Relaxed structures from a DFT study of Ru at the coincidence interface of Ir(111) with two sheets of graphene

They can include metastable forms and reference structures, such as a clean host or a free molecule. Learned potentials proposed many of the starting structures, and made any amorphous part.

A periodic cell (C64Ir77Ru), relaxed in r2SCAN+rVV10 with the first 45 atoms held:
142
Lattice="9.4881 2.3477 0 -6.7772 7.0431 0 0 0 21.2201" pbc="T T T"
C 3.05 2.923 15.639
C 5.421 3.511 15.639
C 4.066 3.901 15.63
C 3.727 5.27 15.639
C 1.017 0.967 15.684
C 3.389 1.554 15.655
C 5.76 2.142 15.655
C 0.678 2.336 15.676
C -0.678 2.728 15.681
C 8.132 2.728 15.684
C 1.695 3.314 15.655
C -1.017 4.097 15.677
C 7.792 4.097 15.676
C -2.373 4.488 15.678
C 6.437 4.489 15.655
C 1.356 4.683 15.658
C 0 5.075 15.678
C 2.372 5.661 15.655
C -2.712 5.858 15.677
C 6.098 5.858 15.658
C -4.067 6.249 15.681
C 4.743 6.248 15.655
C -0.339 6.445 15.677
C -1.695 6.837 15.678
C 2.033 7.031 15.676
C 0.677 7.423 15.681
C -4.405 7.619 15.676
C 4.404 7.618 15.676
C 3.049 8.009 15.684
C -2.033 8.207 15.658
C 0.338 8.793 15.676
C 2.71 9.379 15.696
Ir -1.356 2.334 19.129
Ir 1.353 2.339 19.13
Ir 4.063 2.337 19.133
Ir 6.775 2.333 19.13
Ir -2.71 4.682 19.129
Ir 0 4.686 19.129
Ir 2.712 4.686 19.133
Ir 5.422 4.681 19.133
Ir -4.069 7.033 19.129
Ir -1.358 7.031 19.129
Ir 1.357 7.033 19.129
Ir 4.069 7.032 19.13
Ir 2.71 9.379 19.128
Ir -0.002 1.554 0.08
Ir 2.707 1.554 0.082
Ir 5.421 1.553 0.081
Ir -1.356 3.902 0.079
Ir 1.353 3.903 0.08
Ir 4.065 3.903 0.082
Ir 6.778 3.902 0.08
Ir -2.713 6.249 0.079
Ir -5.424 6.25 0.081
Ir -0.001 6.251 0.079
Ir 2.709 6.252 0.081
Ir 5.421 6.251 0.08
Ir 1.355 8.598 0.081
Ir 1.354 0.771 2.284
Ir -2.712 3.12 2.281
Ir -0.001 3.119 2.281
Ir 2.709 3.118 2.279
Ir 5.42 3.121 2.279
Ir 8.132 3.119 2.283
Ir -4.068 5.467 2.283
Ir -1.356 5.467 2.281
Ir 1.354 5.468 2.282
Ir 4.065 5.468 2.283
Ir -2.711 7.815 2.279
Ir 0 7.815 2.283
Ir 2.71 7.815 2.285
Ir -1.357 2.334 4.508
Ir 1.353 2.334 4.508
Ir 4.065 2.335 4.506
Ir 6.774 2.337 4.502
Ir -2.713 4.684 4.508
Ir 0 4.684 4.508
Ir 2.709 4.681 4.501
Ir 5.42 4.685 4.507
Ir -4.066 7.032 4.503
Ir -1.355 7.031 4.508
Ir 1.356 7.031 4.512
Ir 4.064 7.032 4.512
Ir 2.709 9.377 4.513
Ir -0.001 1.553 6.71
Ir 2.711 1.552 6.705
Ir 5.421 1.554 6.705
Ir -1.356 3.9 6.71
Ir 1.357 3.9 6.706
Ir 4.065 3.9 6.704
Ir 6.775 3.899 6.705
Ir -5.428 6.244 6.729
Ir -2.712 6.248 6.707
Ir -0.001 6.248 6.712
Ir 5.421 6.247 6.711
Ir 2.711 6.253 6.729
Ir 1.359 8.592 6.729
Ir 1.354 0.767 8.874
Ir -2.713 3.125 8.882
Ir 0 3.114 8.88
Ir 2.714 3.123 8.88
Ir 5.424 3.115 8.88
Ir 8.138 3.122 8.874
Ir -4.073 5.459 8.877
Ir -1.352 5.466 8.883
Ir 1.35 5.472 8.878
Ir 4.061 5.468 8.878
Ir -2.719 7.812 8.879
Ir -0.001 7.818 8.877
Ru 2.705 7.814 8.855
C 2.086 1.954 12.347
C 4.459 2.54 12.321
C 3.103 2.932 12.322
C -1.979 3.126 12.336
C 6.832 3.127 12.344
C -3.335 3.518 12.326
C 5.476 3.518 12.32
C 0.393 3.714 12.336
C -0.963 4.105 12.335
C 2.765 4.301 12.319
C 1.41 4.692 12.325
C -3.673 4.889 12.332
C 5.138 4.888 12.319
C -5.029 5.281 12.346
C 3.782 5.28 12.316
C -1.301 5.475 12.323
C -2.657 5.867 12.332
C 1.071 6.062 12.328
C -0.284 6.453 12.33
C 3.444 6.65 12.336
C 2.088 7.041 12.342
C -2.996 7.236 12.334
C -0.623 7.823 12.331
C -1.979 8.214 12.327
C 0.394 8.801 12.348
C -0.285 1.366 12.369
C -1.64 1.757 12.354
C 0.731 2.344 12.355
C -5.368 6.65 12.365
C -6.723 7.04 12.373
C -4.352 7.628 12.353
C 1.75 8.41 12.359

A slab (C64Ir77Ru), relaxed in r2SCAN+rVV10 with the first 45 atoms held:
142
Lattice="9.4881 2.3477 0 -6.7772 7.0431 0 0 0 30.78" pbc="T T F"
C 3.389 1.554 9.831
C 5.76 2.142 9.831
C 3.05 2.923 9.815
C 1.695 3.314 9.831
C 5.421 3.511 9.815
C 4.066 3.901 9.806
C 6.437 4.489 9.831
C 1.356 4.683 9.834
C 3.727 5.27 9.815
C 2.372 5.661 9.831
C 6.098 5.858 9.834
C 4.743 6.248 9.831
C -2.033 8.207 9.834
C 1.017 0.967 9.86
C 0.678 2.336 9.852
C -0.678 2.728 9.856
C 8.132 2.728 9.86
C -1.017 4.097 9.853
C 7.792 4.097 9.852
C -2.373 4.488 9.854
C 0 5.075 9.854
C -2.712 5.858 9.853
C -4.067 6.249 9.856
C -0.339 6.445 9.853
C -1.695 6.837 9.854
C 2.033 7.031 9.852
C 0.677 7.423 9.856
C -4.405 7.619 9.852
C 4.404 7.618 9.852
C 3.049 8.009 9.86
C 0.338 8.793 9.852
C 2.71 9.379 9.871
Ir -1.356 2.334 13.305
Ir 1.353 2.339 13.306
Ir 4.063 2.337 13.309
Ir 6.775 2.333 13.306
Ir -2.71 4.682 13.305
Ir 0 4.686 13.305
Ir 2.712 4.686 13.309
Ir 5.422 4.681 13.309
Ir -4.069 7.033 13.305
Ir -1.358 7.031 13.305
Ir 1.357 7.033 13.305
Ir 4.069 7.032 13.306
Ir 2.71 9.379 13.304
C -0.365 1.322 6.481
C 2.007 1.909 6.478
C 0.651 2.3 6.48
C 4.379 2.496 6.474
C 3.023 2.887 6.474
C -2.06 3.082 6.479
C 6.751 3.082 6.477
C 5.395 3.474 6.474
C 0.312 3.669 6.479
C -1.043 4.061 6.48
C 7.767 4.061 6.479
C 2.685 4.256 6.474
C 1.329 4.647 6.477
C -3.754 4.843 6.479
C 5.056 4.843 6.474
C 3.701 5.234 6.474
C -1.382 5.43 6.48
C -2.737 5.821 6.48
C 6.073 5.821 6.477
C 0.99 6.017 6.479
C -0.365 6.408 6.48
C -5.448 6.604 6.481
C 3.362 6.604 6.477
C 2.007 6.995 6.479
C -3.076 7.191 6.479
C -4.432 7.582 6.479
C 4.379 7.582 6.479
C -0.704 7.778 6.479
C -2.06 8.169 6.477
C 1.668 8.365 6.481
C 0.312 8.756 6.479
C 2.685 9.343 6.482
Ir -0.001 1.554 15.477
Ir 2.711 1.554 15.477
Ir 5.423 1.553 15.476
Ir -1.355 3.902 15.475
Ir 1.355 3.902 15.476
Ir 4.067 3.903 15.477
Ir 6.779 3.901 15.477
Ir -2.711 6.25 15.475
Ir -5.422 6.25 15.476
Ir 0 6.251 15.475
Ir 2.712 6.252 15.477
Ir 5.423 6.25 15.476
Ir 1.356 8.598 15.477
Ir 1.358 0.775 17.675
Ir -2.711 3.121 17.678
Ir -0.001 3.121 17.678
Ir 2.711 3.121 17.679
Ir 5.419 3.122 17.674
Ir 8.132 3.12 17.68
Ir -4.067 5.469 17.678
Ir -1.355 5.469 17.677
Ir 1.356 5.466 17.674
Ir 4.066 5.47 17.679
Ir -2.71 7.816 17.678
Ir 0.001 7.816 17.679
Ir 2.71 7.817 17.68
Ir -1.353 2.334 19.904
Ir 1.356 2.336 19.904
Ir 4.069 2.336 19.904
Ir 6.786 2.333 19.91
Ir -2.709 4.684 19.904
Ir 0.002 4.686 19.904
Ir 2.712 4.686 19.904
Ir 5.424 4.683 19.904
Ir -4.066 7.032 19.905
Ir -1.352 7.034 19.904
Ir 1.357 7.04 19.909
Ir 4.066 7.033 19.904
Ir 2.706 9.376 19.91
Ir -0.004 1.545 22.105
Ir 2.706 1.555 22.104
Ir 5.435 1.556 22.104
Ir -1.355 3.897 22.104
Ir 1.359 3.909 22.104
Ir 4.071 3.899 22.104
Ir 6.786 3.893 22.104
Ir -5.434 6.249 22.105
Ir -2.704 6.252 22.104
Ir 0.007 6.262 22.105
Ir 2.705 6.261 22.105
Ir 5.419 6.255 22.103
Ru 1.356 8.599 22.119
Ir 1.356 0.774 24.272
Ir -2.709 3.124 24.269
Ir 0.002 3.125 24.268
Ir 2.713 3.122 24.27
Ir 5.426 3.121 24.272
Ir 8.135 3.112 24.266
Ir -4.062 5.469 24.269
Ir -1.355 5.468 24.269
Ir 1.358 5.471 24.272
Ir 4.071 5.468 24.268
Ir -2.711 7.816 24.268
Ir 0.011 7.823 24.266
Ir 2.704 7.822 24.266

A slab (C64Ir77Ru), relaxed in r2SCAN+rVV10 with the first 45 atoms held:
142
Lattice="9.4881 2.3477 0 -6.7772 7.0431 0 0 0 30.78" pbc="T T F"
C 3.389 1.554 9.831
C 5.76 2.142 9.831
C 3.05 2.923 9.815
C 1.695 3.314 9.831
C 5.421 3.511 9.815
C 4.066 3.901 9.806
C 6.437 4.489 9.831
C 1.356 4.683 9.834
C 3.727 5.27 9.815
C 2.372 5.661 9.831
C 6.098 5.858 9.834
C 4.743 6.248 9.831
C -2.033 8.207 9.834
C 1.017 0.967 9.86
C 0.678 2.336 9.852
C -0.678 2.728 9.856
C 8.132 2.728 9.86
C -1.017 4.097 9.853
C 7.792 4.097 9.852
C -2.373 4.488 9.854
C 0 5.075 9.854
C -2.712 5.858 9.853
C -4.067 6.249 9.856
C -0.339 6.445 9.853
C -1.695 6.837 9.854
C 2.033 7.031 9.852
C 0.677 7.423 9.856
C -4.405 7.619 9.852
C 4.404 7.618 9.852
C 3.049 8.009 9.86
C 0.338 8.793 9.852
C 2.71 9.379 9.871
Ir -1.356 2.334 13.305
Ir 1.353 2.339 13.306
Ir 4.063 2.337 13.309
Ir 6.775 2.333 13.306
Ir -2.71 4.682 13.305
Ir 0 4.686 13.305
Ir 2.712 4.686 13.309
Ir 5.422 4.681 13.309
Ir -4.069 7.033 13.305
Ir -1.358 7.031 13.305
Ir 1.357 7.033 13.305
Ir 4.069 7.032 13.306
Ir 2.71 9.379 13.304
C -0.365 1.33 6.486
C 2.007 1.917 6.482
C 0.651 2.308 6.484
C 4.379 2.504 6.478
C 3.024 2.895 6.479
C -2.06 3.091 6.483
C 6.751 3.091 6.482
C 5.395 3.482 6.478
C 0.313 3.677 6.484
C -1.043 4.069 6.485
C 7.768 4.069 6.484
C 2.685 4.264 6.478
C 1.329 4.656 6.482
C -3.754 4.851 6.483
C 5.057 4.851 6.478
C 3.701 5.242 6.478
C -1.382 5.438 6.485
C -2.737 5.829 6.485
C 6.073 5.829 6.481
C 0.99 6.025 6.483
C -0.365 6.416 6.485
C -5.448 6.612 6.486
C 3.362 6.612 6.482
C 2.007 7.003 6.484
C -3.076 7.199 6.483
C -4.431 7.59 6.484
C 4.379 7.59 6.484
C -0.704 7.786 6.483
C -2.059 8.177 6.482
C 1.668 8.373 6.485
C 0.312 8.764 6.484
C 2.684 9.351 6.486
Ir -0.001 1.555 15.477
Ir 2.709 1.555 15.476
Ir 5.421 1.555 15.476
Ir -1.355 3.902 15.476
Ir 1.354 3.902 15.477
Ir 4.065 3.902 15.477
Ir 6.778 3.902 15.476
Ir 5.422 6.25 15.477
Ir -5.423 6.252 15.477
Ir -2.711 6.25 15.474
Ir -0.001 6.251 15.475
Ir 2.709 6.251 15.477
Ir 1.355 8.599 15.476
Ir 1.353 0.775 17.68
Ir -2.711 3.122 17.678
Ir -0.002 3.122 17.68
Ir 2.709 3.122 17.679
Ir 5.421 3.122 17.677
Ir 8.131 3.122 17.679
Ir -4.069 5.471 17.675
Ir -1.357 5.469 17.677
Ir 1.353 5.469 17.679
Ir 4.066 5.47 17.675
Ir -2.712 7.817 17.677
Ir -0.002 7.817 17.677
Ir 2.709 7.816 17.675
Ir -1.354 2.338 19.907
Ir 1.353 2.339 19.908
Ir 4.065 2.338 19.904
Ir 6.777 2.338 19.904
Ir -2.714 4.686 19.897
Ir -0.001 4.683 19.907
Ir 2.712 4.687 19.898
Ir 5.423 4.685 19.904
Ir -4.068 7.034 19.904
Ir -1.356 7.032 19.903
Ir 1.354 7.032 19.904
Ir 4.066 7.033 19.902
Ir 2.71 9.378 19.898
Ir -0.001 1.563 22.126
Ir 2.71 1.556 22.109
Ir 5.42 1.556 22.106
Ir -1.352 3.901 22.126
Ir 1.348 3.901 22.126
Ir 4.064 3.905 22.103
Ir 6.776 3.904 22.109
Ir -5.424 6.252 22.103
Ir -2.713 6.251 22.103
Ir -0.002 6.252 22.108
Ir 2.71 6.252 22.102
Ir 5.42 6.253 22.103
Ir 1.355 8.6 22.103
Ir 1.353 0.777 24.272
Ir -2.71 3.123 24.272
Ru -0.001 3.123 24.252
Ir 2.707 3.119 24.273
Ir 5.427 3.123 24.275
Ir 8.129 3.128 24.273
Ir -4.064 5.465 24.273
Ir -1.351 5.471 24.273
Ir 1.354 5.469 24.272
Ir 4.058 5.471 24.273
Ir -2.714 7.823 24.276
Ir -0.003 7.814 24.275
Ir 2.714 7.825 24.273

A slab (C64Ir78Ru), relaxed in r2SCAN+rVV10 with the first 45 atoms held:
143
Lattice="9.4881 2.3477 0 -6.7772 7.0431 0 0 0 30.78" pbc="T T F"
C 3.389 1.554 9.831
C 5.76 2.142 9.831
C 3.05 2.923 9.815
C 1.695 3.314 9.831
C 5.421 3.511 9.815
C 4.066 3.901 9.806
C 6.437 4.489 9.831
C 1.356 4.683 9.834
C 3.727 5.27 9.815
C 2.372 5.661 9.831
C 6.098 5.858 9.834
C 4.743 6.248 9.831
C -2.033 8.207 9.834
C 1.017 0.967 9.86
C 0.678 2.336 9.852
C -0.678 2.728 9.856
C 8.132 2.728 9.86
C -1.017 4.097 9.853
C 7.792 4.097 9.852
C -2.373 4.488 9.854
C 0 5.075 9.854
C -2.712 5.858 9.853
C -4.067 6.249 9.856
C -0.339 6.445 9.853
C -1.695 6.837 9.854
C 2.033 7.031 9.852
C 0.677 7.423 9.856
C -4.405 7.619 9.852
C 4.404 7.618 9.852
C 3.049 8.009 9.86
C 0.338 8.793 9.852
C 2.71 9.379 9.871
Ir -1.356 2.334 13.305
Ir 1.353 2.339 13.306
Ir 4.063 2.337 13.309
Ir 6.775 2.333 13.306
Ir -2.71 4.682 13.305
Ir 0 4.686 13.305
Ir 2.712 4.686 13.309
Ir 5.422 4.681 13.309
Ir -4.069 7.033 13.305
Ir -1.358 7.031 13.305
Ir 1.357 7.033 13.305
Ir 4.069 7.032 13.306
Ir 2.71 9.379 13.304
Ru -4.096 6.245 4.872
C 4.729 1.17 6.495
C -0.37 1.354 6.491
C 2.001 1.957 6.498
C 0.649 2.334 6.49
C 9.443 2.336 6.502
C 4.379 2.529 6.482
C 3.021 2.921 6.483
C -2.061 3.111 6.488
C 6.749 3.114 6.481
C 5.393 3.505 6.477
C 0.31 3.7 6.484
C -1.042 4.091 6.49
C 7.766 4.092 6.484
C 2.683 4.287 6.478
C 1.327 4.679 6.481
C 5.055 4.872 6.482
C 3.697 5.264 6.482
C -1.367 5.457 6.5
C 6.076 5.835 6.496
C 0.988 6.049 6.482
C -0.364 6.439 6.489
C 3.348 6.623 6.497
C 2.003 7.024 6.488
C -0.704 7.811 6.487
C 1.663 8.397 6.49
C 0.311 8.787 6.483
C 2.34 0.583 6.555
C -3.753 4.862 6.553
C -2.727 5.849 6.555
C -5.463 6.639 6.556
C -3.069 7.231 6.552
C 4.367 7.604 6.554
Ir 0 1.554 15.477
Ir 2.71 1.554 15.477
Ir 5.422 1.554 15.477
Ir -1.355 3.902 15.476
Ir 1.355 3.902 15.477
Ir 4.067 3.902 15.478
Ir 6.778 3.902 15.477
Ir -2.711 6.25 15.476
Ir -5.422 6.25 15.477
Ir 0.001 6.251 15.476
Ir 2.711 6.251 15.477
Ir 5.422 6.25 15.476
Ir 1.356 8.598 15.477
Ir 1.355 0.773 17.679
Ir -2.711 3.121 17.678
Ir 0 3.121 17.678
Ir 2.711 3.121 17.678
Ir 5.422 3.121 17.678
Ir 8.133 3.121 17.679
Ir -4.066 5.469 17.678
Ir -1.355 5.469 17.677
Ir 1.355 5.469 17.678
Ir 4.066 5.469 17.678
Ir -2.711 7.816 17.678
Ir 0 7.816 17.678
Ir 2.711 7.816 17.679
Ir -1.354 2.337 19.904
Ir 1.357 2.337 19.904
Ir 4.068 2.336 19.904
Ir 6.779 2.336 19.904
Ir -2.709 4.684 19.904
Ir 0.002 4.684 19.904
Ir 2.713 4.684 19.904
Ir 5.424 4.684 19.904
Ir -4.065 7.032 19.904
Ir -1.354 7.032 19.904
Ir 1.357 7.032 19.904
Ir 4.068 7.032 19.904
Ir 2.713 9.38 19.905
Ir 0.001 1.555 22.108
Ir 2.713 1.555 22.107
Ir 5.423 1.555 22.107
Ir -1.354 3.903 22.107
Ir 1.357 3.903 22.107
Ir 4.068 3.903 22.107
Ir 6.779 3.903 22.107
Ir -5.42 6.25 22.108
Ir -2.709 6.25 22.107
Ir 0.001 6.25 22.107
Ir 2.712 6.25 22.107
Ir 5.423 6.251 22.107
Ir 1.357 8.598 22.108
Ir 1.358 0.774 24.275
Ir -2.708 3.121 24.275
Ir 0.002 3.122 24.275
Ir 2.713 3.122 24.275
Ir 5.424 3.122 24.275
Ir 8.135 3.122 24.275
Ir -4.064 5.469 24.275
Ir -1.353 5.469 24.275
Ir 1.358 5.469 24.275
Ir 4.069 5.469 24.275
Ir -2.709 7.817 24.275
Ir 0.002 7.817 24.275
Ir 2.713 7.817 24.275

A slab (C64Ir78Ru), relaxed in r2SCAN+rVV10 with the first 45 atoms held:
143
Lattice="9.4881 2.3477 0 -6.7772 7.0431 0 0 0 30.78" pbc="T T F"
C 3.389 1.554 9.831
C 5.76 2.142 9.831
C 3.05 2.923 9.815
C 1.695 3.314 9.831
C 5.421 3.511 9.815
C 4.066 3.901 9.806
C 6.437 4.489 9.831
C 1.356 4.683 9.834
C 3.727 5.27 9.815
C 2.372 5.661 9.831
C 6.098 5.858 9.834
C 4.743 6.248 9.831
C -2.033 8.207 9.834
C 1.017 0.967 9.86
C 0.678 2.336 9.852
C -0.678 2.728 9.856
C 8.132 2.728 9.86
C -1.017 4.097 9.853
C 7.792 4.097 9.852
C -2.373 4.488 9.854
C 0 5.075 9.854
C -2.712 5.858 9.853
C -4.067 6.249 9.856
C -0.339 6.445 9.853
C -1.695 6.837 9.854
C 2.033 7.031 9.852
C 0.677 7.423 9.856
C -4.405 7.619 9.852
C 4.404 7.618 9.852
C 3.049 8.009 9.86
C 0.338 8.793 9.852
C 2.71 9.379 9.871
Ir -1.356 2.334 13.305
Ir 1.353 2.339 13.306
Ir 4.063 2.337 13.309
Ir 6.775 2.333 13.306
Ir -2.71 4.682 13.305
Ir 0 4.686 13.305
Ir 2.712 4.686 13.309
Ir 5.422 4.681 13.309
Ir -4.069 7.033 13.305
Ir -1.358 7.031 13.305
Ir 1.357 7.033 13.305
Ir 4.069 7.032 13.306
Ir 2.71 9.379 13.304
Ru 4.099 3.874 4.863
C -0.308 1.33 6.483
C 2.051 1.905 6.494
C 0.706 2.306 6.486
C 4.439 2.491 6.546
C 3.071 2.886 6.546
C -2 3.093 6.486
C 6.825 3.086 6.495
C -3.345 3.495 6.494
C 5.465 3.478 6.547
C 0.367 3.679 6.485
C -0.986 4.069 6.482
C 7.827 4.068 6.486
C 2.729 4.268 6.545
C 1.369 4.661 6.493
C -3.695 4.854 6.486
C 5.123 4.861 6.546
C 3.755 5.256 6.547
C -1.325 5.439 6.482
C -2.68 5.83 6.482
C 1.044 6.026 6.485
C -0.308 6.417 6.482
C -5.391 6.612 6.483
C 3.415 6.63 6.495
C 2.063 7.007 6.486
C -3.018 7.196 6.486
C -4.377 7.589 6.486
C 4.435 7.594 6.487
C -0.646 7.783 6.486
C -1.998 8.16 6.494
C 1.725 8.373 6.483
C 0.372 8.764 6.486
C 2.742 9.351 6.484
Ir 0 1.554 15.477
Ir 2.71 1.554 15.477
Ir 5.422 1.554 15.477
Ir -1.355 3.902 15.476
Ir 1.355 3.902 15.477
Ir 4.067 3.902 15.478
Ir 6.778 3.902 15.477
Ir -2.711 6.25 15.476
Ir -5.422 6.25 15.477
Ir 0 6.251 15.476
Ir 2.711 6.251 15.477
Ir 5.422 6.25 15.477
Ir 1.356 8.598 15.477
Ir 1.355 0.773 17.679
Ir -2.711 3.121 17.678
Ir 0 3.121 17.678
Ir 2.711 3.121 17.678
Ir 5.422 3.121 17.678
Ir 8.133 3.121 17.679
Ir -4.066 5.469 17.678
Ir -1.356 5.469 17.677
Ir 1.355 5.469 17.678
Ir 4.066 5.469 17.678
Ir -2.711 7.816 17.678
Ir 0 7.816 17.678
Ir 2.711 7.816 17.679
Ir -1.354 2.336 19.904
Ir 1.357 2.337 19.904
Ir 4.068 2.336 19.904
Ir 6.779 2.336 19.904
Ir -2.709 4.684 19.904
Ir 0.001 4.684 19.904
Ir 2.712 4.684 19.904
Ir 5.423 4.684 19.904
Ir -4.065 7.032 19.904
Ir -1.354 7.032 19.904
Ir 1.357 7.032 19.904
Ir 4.068 7.032 19.904
Ir 2.712 9.38 19.905
Ir 0.001 1.555 22.108
Ir 2.712 1.555 22.108
Ir 5.423 1.555 22.107
Ir -1.354 3.903 22.108
Ir 1.356 3.903 22.107
Ir 4.067 3.903 22.107
Ir 6.778 3.903 22.108
Ir -5.421 6.25 22.108
Ir -2.71 6.25 22.107
Ir 0.001 6.25 22.107
Ir 2.712 6.25 22.108
Ir 5.423 6.25 22.107
Ir 1.356 8.598 22.108
Ir 1.357 0.774 24.276
Ir -2.709 3.121 24.276
Ir 0.002 3.121 24.276
Ir 2.713 3.122 24.275
Ir 5.424 3.121 24.275
Ir 8.134 3.121 24.276
Ir -4.064 5.469 24.276
Ir -1.354 5.469 24.276
Ir 1.357 5.469 24.276
Ir 4.068 5.469 24.275
Ir -2.709 7.817 24.275
Ir 0.002 7.817 24.276
Ir 2.713 7.817 24.276

A slab (C64Ir78Ru, net moment 1.9 μB), relaxed in r2SCAN+rVV10 with the first 45 atoms held:
143
Lattice="9.4881 2.3477 0 -6.7772 7.0431 0 0 0 30.78" pbc="T T F"
C 3.389 1.554 9.831
C 5.76 2.142 9.831
C 3.05 2.923 9.815
C 1.695 3.314 9.831
C 5.421 3.511 9.815
C 4.066 3.901 9.806
C 6.437 4.489 9.831
C 1.356 4.683 9.834
C 3.727 5.27 9.815
C 2.372 5.661 9.831
C 6.098 5.858 9.834
C 4.743 6.248 9.831
C -2.033 8.207 9.834
C 1.017 0.967 9.86
C 0.678 2.336 9.852
C -0.678 2.728 9.856
C 8.132 2.728 9.86
C -1.017 4.097 9.853
C 7.792 4.097 9.852
C -2.373 4.488 9.854
C 0 5.075 9.854
C -2.712 5.858 9.853
C -4.067 6.249 9.856
C -0.339 6.445 9.853
C -1.695 6.837 9.854
C 2.033 7.031 9.852
C 0.677 7.423 9.856
C -4.405 7.619 9.852
C 4.404 7.618 9.852
C 3.049 8.009 9.86
C 0.338 8.793 9.852
C 2.71 9.379 9.871
Ir -1.356 2.334 13.305
Ir 1.353 2.339 13.306
Ir 4.063 2.337 13.309
Ir 6.775 2.333 13.306
Ir -2.71 4.682 13.305
Ir 0 4.686 13.305
Ir 2.712 4.686 13.309
Ir 5.422 4.681 13.309
Ir -4.069 7.033 13.305
Ir -1.358 7.031 13.305
Ir 1.357 7.033 13.305
Ir 4.069 7.032 13.306
Ir 2.71 9.379 13.304
Ru -4.099 6.219 4.762
C -0.376 1.329 6.497
C 1.996 1.932 6.491
C 0.644 2.31 6.495
C 4.375 2.504 6.489
C 3.015 2.897 6.489
C -2.066 3.085 6.494
C 6.744 3.089 6.493
C 5.39 3.479 6.489
C 0.306 3.676 6.493
C -1.046 4.066 6.495
C 7.76 4.066 6.495
C 2.677 4.263 6.487
C 1.322 4.654 6.49
C -3.758 4.837 6.503
C 5.051 4.846 6.489
C 3.691 5.238 6.488
C -1.372 5.432 6.495
C -2.732 5.824 6.504
C 6.071 5.811 6.491
C 0.984 6.022 6.493
C -0.368 6.413 6.496
C -5.467 6.614 6.506
C 3.343 6.598 6.491
C 1.998 6.998 6.495
C -3.074 7.206 6.504
C -4.441 7.6 6.503
C 4.363 7.58 6.503
C -0.709 7.787 6.495
C -2.054 8.187 6.492
C 1.657 8.373 6.497
C 0.305 8.763 6.495
C 2.661 9.354 6.497
Ir 0 1.554 15.477
Ir 2.71 1.554 15.477
Ir 5.422 1.554 15.477
Ir -1.355 3.902 15.476
Ir 1.355 3.902 15.477
Ir 4.067 3.902 15.478
Ir 6.778 3.902 15.477
Ir -2.711 6.25 15.476
Ir -5.422 6.25 15.477
Ir 0.001 6.251 15.476
Ir 2.711 6.251 15.477
Ir 5.422 6.25 15.476
Ir 1.356 8.598 15.477
Ir 1.355 0.773 17.679
Ir -2.711 3.121 17.678
Ir 0 3.121 17.678
Ir 2.711 3.121 17.678
Ir 5.422 3.121 17.678
Ir 8.133 3.121 17.679
Ir -4.066 5.469 17.678
Ir -1.355 5.469 17.677
Ir 1.355 5.469 17.678
Ir 4.066 5.469 17.678
Ir -2.711 7.816 17.678
Ir 0 7.816 17.678
Ir 2.711 7.816 17.679
Ir -1.354 2.336 19.904
Ir 1.357 2.337 19.904
Ir 4.068 2.336 19.904
Ir 6.779 2.336 19.904
Ir -2.709 4.684 19.904
Ir 0.002 4.684 19.904
Ir 2.712 4.684 19.904
Ir 5.423 4.684 19.904
Ir -4.065 7.032 19.904
Ir -1.354 7.032 19.904
Ir 1.357 7.032 19.904
Ir 4.068 7.032 19.904
Ir 2.713 9.38 19.905
Ir 0.001 1.555 22.108
Ir 2.712 1.555 22.108
Ir 5.423 1.555 22.107
Ir -1.354 3.903 22.107
Ir 1.356 3.903 22.107
Ir 4.067 3.903 22.107
Ir 6.778 3.903 22.108
Ir -5.42 6.25 22.108
Ir -2.71 6.25 22.107
Ir 0.001 6.25 22.107
Ir 2.712 6.25 22.108
Ir 5.423 6.25 22.107
Ir 1.357 8.598 22.108
Ir 1.357 0.774 24.275
Ir -2.709 3.121 24.275
Ir 0.002 3.122 24.275
Ir 2.713 3.121 24.275
Ir 5.424 3.121 24.275
Ir 8.135 3.121 24.275
Ir -4.064 5.469 24.275
Ir -1.353 5.469 24.275
Ir 1.358 5.469 24.275
Ir 4.069 5.469 24.275
Ir -2.709 7.817 24.275
Ir 0.002 7.817 24.275
Ir 2.713 7.817 24.275
